1. CoPtCu in I4mm: EAM (force field) (remark: without LO-TO splitting) highest phonon wavenumber at q = 0 (without LO–TO splitting) 260 1/cm
2. SrRuPF in P4/nmm: DFT-PBEsol (remark: without LO-TO splitting) highest phonon wavenumber at q = 0 (without LO–TO splitting) 369 1/cm
3. UAu2Al2 in Cmme: SevenNet-0 (machine-learned potential) (remark: not the ground state; without LO-TO splitting) highest phonon wavenumber at q = 0 (without LO–TO splitting) 370 1/cm
4. V2NiCu in P4/mmm: MACE-MPA-0 (machine-learned potential) (remark: without LO-TO splitting) highest phonon wavenumber at q = 0 (without LO–TO splitting) 233 1/cm